Calculated properties

[PET-OMAD-S+D3(BJ) (machine-learned potential)] TiSi3C4 (space group P3m1), (11-20) surface, 6.3 Å film: surface energy per unit area = 2.80 J/m^2
[SevenNet-l3i5 (machine-learned potential)] ordered In₀.₅Ga₀.₅As (space group No. 156), (11-20) facet, d_slab = 6.3 Å: surface energy per unit area = 0.43 J/m^2
[MACE-MPA-0 (machine-learned potential)] ordered Ta₀.₅Nb₀.₅P (space group No. 187), (11-20) facet, d_slab = 5.0 Å: surface energy per unit area = 1.95 J/m^2
[r2SCAN] W₂Ag (space group No. 69), (001) facet, d_slab = 13.9 Å: surface energy per unit area = 4.05 J/m^2
[MACE-MPA-0 (machine-learned potential)] NiAs-type SnCu, (11-20) facet, d_slab = 6.2 Å: surface energy per unit area = 0.68 J/m^2
[PBE] La₂Ni₂In (space group No. 127), (100) facet, d_slab = 3.8 Å (remark: doubtful: it includes the strain energy of another functional's geometry): surface energy per unit area = 0.96 J/m^2
[vdW-DF-cx] ordered Ga₀.₄Al₀.₆Sb (space group No. 8), (11-20) facet, d_slab = 8.7 Å (remark: doubtful: it includes the strain energy of another functional's geometry): surface energy per unit area = 0.68 J/m^2
[PBE] CsCl-type CsI (space group Pm-3m), (110) surface, 9.9 Å film: surface energy per unit area = 0.11 J/m^2
[SevenNet-0 (machine-learned potential)] SnPtS4 (space group Imma), (110) surface, 10.2 Å film: surface energy per unit area = 0.29 J/m^2
[PBEsol] ZnSiPAs (space group Cc), (010) surface, 11.6 Å film: surface energy per unit area = 0.85 J/m^2
[PBE] ordered Na₀.₅Li₀.₅AlS₂ (space group No. 156), (11-20) facet, d_slab = 9.6 Å: surface energy per unit area = 0.04 J/m^2
[CHGNet 0.3.0 (machine-learned potential)] fcc Ag, (001) facet, d_slab = 8.1 Å: surface energy per unit area = 0.56 J/m^2 [measured: Ag (Fm-3m): mean surface energy 1.1 J/m² (at the melting point)]
[PBEsol] thortveitite-type Cd₂As₂O₇, (110) facet, d_slab = 16.4 Å: surface energy per unit area = 0.48 J/m^2
[SevenNet-0 (machine-learned potential)] TiGeSb (space group No. 129), (100) facet, d_slab = 9.2 Å: surface energy per unit area = 0.96 J/m^2
[MEAM (force field)] osbornite (TiN), (001) facet, d_slab = 8.5 Å: surface energy per unit area = 1.30 J/m^2
[optB88-vdW] LiIr3 (space group Imm2), (100) surface, 4.0 Å film (remark: doubtful: it includes the strain energy of another functional's geometry): surface energy per unit area = 2.97 J/m^2
[r2SCAN+D3(BJ)-ATM] ordered Cd₀.₆Hg₀.₄S₀.₆Se₀.₄ (space group No. 160), (11-20) facet, d_slab = 8.6 Å (remark: doubtful: it includes the strain energy of another functional's geometry): surface energy per unit area = 0.40 J/m^2
[MACE-MPA-0 (machine-learned potential)] InSb (space group Pmmn), (010) surface, 8.8 Å film: surface energy per unit area = 0.27 J/m^2
[r2SCAN] fluorite-type PbF₂, (111) facet, d_slab = 17.0 Å (remark: doubtful: it includes the strain energy of another functional's geometry): surface energy per unit area = 0.25 J/m^2
[PBE] SiO₂ (space group No. 33), (010) facet, d_slab = 14.3 Å: surface energy per unit area = 1.89 J/m^2 [measured: SiO2 (phase not stated): mean surface energy 0.287 J/m² (surface free energy in vacuo)]
[PET-OMat-S (machine-learned potential)] RuCoCuAl3 (space group Amm2), (010) surface, 4.1 Å film: surface energy per unit area = 1.77 J/m^2
[LDA] Pb2SeTe (space group R-3m), (11-20) surface, 4.4 Å film: surface energy per unit area = 0.38 J/m^2
[r2SCAN] ordered Sc₀.₈In₀.₂N (space group No. 71), (010) facet, d_slab = 4.5 Å: surface energy per unit area = 1.21 J/m^2
[vdW-DF-cx] AlBN₂ (space group No. 156), (11-20) facet, d_slab = 4.3 Å (remark: doubtful: it includes the strain energy of another functional's geometry): surface energy per unit area = 1.99 J/m^2